Calculated properties

With r2SCAN+rVV10, we obtain for the (100) surface of MgCd2Se3 [Imm2] (ending in MgCd2Se3 over MgCd2Se3) a scalar surface stress ½ Tr f (positive if tensile) of 0.2 N/m.
With DFT (r2SCAN), we obtain for a (0001) slab of scandium oxysulfide [No. 194] (O termination above Sc) a scalar surface stress ½ Tr f (positive if tensile) of 5.4 N/m.
Calculations on a (111) slab of rock-salt yttrium monoselenide (half a plane of Se termination above Y) with DFT (r2SCAN) yield a scalar surface stress ½ Tr f (positive if tensile) of 1.3 N/m.
Calculations on a (001) slab of copper gallium fluoride (Cu$_2$GaF$_6$) [No. 58] (Cu termination above 2 F) with DFT (r2SCAN) yield a scalar surface stress ½ Tr f (positive if tensile) of -0.6 N/m.
Calculations on a (101) slab of scandium hafnium aluminum carbide (Sc$_2$HfAlC) [No. 123] (half a plane of ScHf termination above ScAlC) with DFT (r2SCAN) yield a scalar surface stress ½ Tr f (positive if tensile) of 0.6 N/m.
With DFT (r2SCAN), we obtain for a (10$\bar{1}$1) slab of Sr$_2$H$_3$I [No. 164] (half a plane of H termination above H and Sr$_2$I) a scalar surface stress ½ Tr f (positive if tensile) of 0.2 N/m.
With DFT (r2SCAN), we obtain for the (0001) surface of Sr9Sn3O2 [P-3m1] (ending in Sr3Sn over O, Sr3Sn and O) a scalar surface stress ½ Tr f (positive if tensile) of 0.6 N/m.
Calculations on a (101) slab of tetragonal Hg4TeSeS2 [No. 121] (terminated by half a plane of Te over Hg) with r2SCAN+rVV10 yield a scalar surface stress ½ Tr f (positive if tensile) of 0.2 N/m.
Calculations on the (0001) surface of Sc4NiPt2Zn [R-3m] (ending in half a plane of Zn over Sc) with DFT (r2SCAN) yield a scalar surface stress ½ Tr f (positive if tensile) of 2.1 N/m.
Calculations on the (111) surface of SnGeF6 [Fm-3m] (ending in half a plane of Sn over 3 F) with DFT (r2SCAN) yield a scalar surface stress ½ Tr f (positive if tensile) of 0.6 N/m.
With DFT (r2SCAN), we obtain for a (100) slab of cubic double perovskite barium magnesium rhenium oxide (half a plane of Ba termination above O) a scalar surface stress ½ Tr f (positive if tensile) of 1.7 N/m.
Calculations on the (110) surface of VO2 [I4/m] (ending in O over V) with r2SCAN+U yield a scalar surface stress ½ Tr f (positive if tensile) of 1.4 N/m.